Simulation summary

crystal & symmetry & system & method & remark & result \\
\hline
HCl-mediated Si–N bond cleavage in the Si(NHSiH$_3$)$_2$F-NHSiH$_3$ cluster model of SiN_x in water & - & extra explicit H2O: 3, etchant: 1 mol/L, preassociated, mechanism: associative & LC-ωPBE-D3(BJ)/SMD//B3LYP-D4 & this method missed its lab check & Gibbs energy of the reactant complex relative to the separated reactants (25 °C) 26.1 kJ/mol; Gibbs energy of the first transition state relative to the separated reactants (Si-Cl forms, 25 °C) 36.5 kJ/mol; Gibbs energy of the intermediate relative to the separated reactants (adduct, 25 °C) 24.4 kJ/mol; Gibbs energy of the second transition state relative to the separated reactants (Si-N breaks, 25 °C) 53.6 kJ/mol; Gibbs energy of the product complex relative to the separated reactants (25 °C) 7.6 kJ/mol \\
O$_2$_i molecule in a-In-Ga-Zn-O at an In:Ga:Zn atomic ratio of 1:2:1 & - & at the edge of a void, where it stays an S = 1 O$_2$ molecule at net charge 0, neither O attached to a metal, electron chemical potential at the CBM, O$_2$ gas reservoir & HSE06 (relaxed in HSE06) & a learned potential made the glass; not checked against measurements, and a related check on crystals missed; without dispersion; one site in one model & formation energy (charge 0) 0.81 eV; formation energy (charge -1) 0.01 eV \\
amorphous In-Ga-Zn oxide (In:Ga:Zn = 4:2:3) & - & O atom (bonded to 1 In and 3 Zn; 3.56 Å from the defect) at interstitial H (charge -1; as a hydroxyl; nearest metals Zn at 2.3 Å, Ga at 2.3 Å, Zn at 2.6 Å, Zn at 2.7 Å and In at 2.7 Å) & r²SCAN & such values missed their lab check; a learned potential made the glass; metals trap two of the electrons, and in HSE06 such forms are almost never as stable as charge +1 & quadrupole coupling C_Q of ¹⁷O -1.14 MHz; field-gradient asymmetry η 0.83 \\
Ru(0001), with a quarter layer of O in hcp hollows (2×2) & - & reaction Ti(NMe2)4 → Ti(NMe2)3* + NMe2* (dissociative adsorption), 1.01 nm² cell & r2SCAN+rVV10 & not checked against measurements & reaction energy (from the separated reactants to the product, at the best site found) -3.49 eV \\
BN adsorbate on Rh(111) & - & - & optB88-vdW//rev-vdW-DF2 & the same calculation in rev-vdW-DF2 missed its lab check & formation energy (against BH3(g), NH3(g) and H2(g)) -0.58 eV \\
wet-etch reaction in which liquid water breaks the Si-Si bond of silicon modeled as a Si(SiH$_3$)(OH)F-SiH$_3$ cluster & - & pure water, 3 explicit water molecules added, via the associative pathway & LC-ωPBE-D3(BJ)/SMD//B3LYP-D4 & this method missed its lab check; the change with temperature is unreliable & log10 of the Eyring rate per bond in s⁻¹ (80 °C, in pure water) -2.5; log10 of the Eyring rate per bond in s⁻¹ (160 °C, in pure water) -1.3 \\
amorphous SiO$_2$ surface with an OH density of 4.1 nm⁻² & - & reaction O-H* + (O)2GaEt* → (O)3Ga* + C2H6 (later ligand exchange; following O-H* + GaEt3 → O-GaEt2* + C2H6 and then O-H* + O-GaEt2* → (O)2GaEt* + C2H6; the grafted Ga is bonded to two O of the surface), 1.45 nm² simulation cell & RPBE//r2SCAN+rVV10 & r2SCAN+rVV10 missed its lab check on barriers; may be largely strain; one patch of a glass that a learned potential made & activation barrier 1.91 eV; reverse barrier (from the adsorbed products) 1.18 eV \\
cubic C & Fd-3m, cubic & F$_{C}$, q = +1, defect density 1×10²⁰ cm⁻³, without phonon-carrier scattering & PBEsol (partly with r2SCAN force constants) + T-matrix and Boltzmann transport & the same calculation in r2SCAN missed its lab check on dopants that give free carriers; from a small supercell, whose images affect the defect strongly & lattice thermal conductivity at 200 K 1220 W/(m K); lattice thermal conductivity at 400 K 559 W/(m K); lattice thermal conductivity at 600 K 462 W/(m K) \\